First-principles data

GeSi4C5 (I-4m2, No. 119) by GFN1-xTB (tight binding) -> bulk modulus 197 GPa
2H-GaP by PET-MAD-S 1.6 (machine-learned potential) -> bulk modulus 79 GPa [lab value: GaP (zincblende, F-43m): bulk modulus 91 GPa]
Sc2AlN3 (Immm) by MACE-MPA-0 (machine-learned potential) -> bulk modulus 219 GPa
MgZnSe2 (P3m1) by PET-MAD-S 1.6 (machine-learned potential) -> bulk modulus 53 GPa
2H-CuInO2 (P63/mmc) by PBEsol -> bulk modulus 135 GPa
AlN (P-6m2, No. 187) by r²SCAN+rVV10 -> bulk modulus 108 GPa [lab value: AlN (hexagonal, P63mc): bulk modulus 207.9 GPa]
half-Heusler PdMnSb by r2SCAN -> bulk modulus 103 GPa
Mn2SbPb (P-6m2) by PET-OMat-S (machine-learned potential) -> bulk modulus 54 GPa